{"formula": "AlN", "case": "vacancy–Y defect pair (V_N–Y_Al), charge +2, spin 1/2, about Cs symmetry, nucleus: N with 4 Al at 1.82 to 1.91 Å, 1.82 Å from the atom with the most spin, mean of 2 alike", "xc": "PBEsol on HSE06 geometries", "¹⁴N isotropic hyperfine coupling constant [MHz]": 4.65, "¹⁴N dipolar HFCC A_dip (A∥ = A_iso + 2A_dip) [MHz]": 1.52, "integrated spin magnetization in the atom's Voronoi volume [electrons]": 0.030}
{"formula": "cubic BN", "case": "Ti substituting for B (Ti_B), charge 0, spin 1/2, about D2d symmetry, nucleus: N with 3 B at 1.52 to 1.53 Å and 1 Ti at 1.85 Å, 1.85 Å from the atom with the most spin, mean of 4 alike", "xc": "hybrid DFT (HSE06)", "¹⁴N isotropic hyperfine coupling constant [MHz]": -3.52, "¹⁴N dipolar HFCC A_dip (A∥ = A_iso + 2A_dip) [MHz]": 0.53, "¹⁴N NQCC [MHz]": -2.78, "EFG asymmetry (V_xx − V_yy)/V_zz": 0.11, "integrated spin magnetization in the atom's Voronoi volume [electrons]": 0.015, "N_s↑ − N_s↓ in the atom's PAW sphere [electrons]": -0.001}
{"formula": "β-Si3N4", "sg": "P63/m", "case": "Sc on Si's site, charge 0, spin 1/2, about Cs symmetry, nucleus: N with 2 Si at 1.74 Å and 1 Sc at 2.06 Å, with the most spin", "xc": "hybrid DFT (HSE06)", "¹⁴N isotropic hyperfine coupling constant [MHz]": 22.1, "¹⁴N dipolar HFCC A_dip (A∥ = A_iso + 2A_dip) [MHz]": 33.4, "¹⁴N NQCC [MHz]": 4.61, "EFG asymmetry (V_xx − V_yy)/V_zz": 0.73, "integrated spin magnetization in the atom's Voronoi volume [electrons]": 0.681, "N_s↑ − N_s↓ in the atom's PAW sphere [electrons]": 0.017}
{"formula": "wurtzite GaN", "sg": "P63mc", "case": "As on N's site next to Fe on Ga's site, charge +1, spin 2, about C3v symmetry, nucleus: N with 1 Fe at 1.91 Å and 3 Ga at 1.95 to 1.98 Å, 1.91 Å from the atom with the most spin, mean of 3 alike", "xc": "hybrid DFT (HSE06)", "remark": "may be spin-contaminated", "¹⁴N isotropic hyperfine coupling constant [MHz]": 3.77, "¹⁴N dipolar HFCC A_dip (A∥ = A_iso + 2A_dip) [MHz]": 0.78, "integrated spin magnetization in the atom's Voronoi volume [electrons]": 0.127, "N_s↑ − N_s↓ in the atom's PAW sphere [electrons]": 0.006, "l = 1 component of the spin population in the atom's PAW sphere [electrons]": 0.074}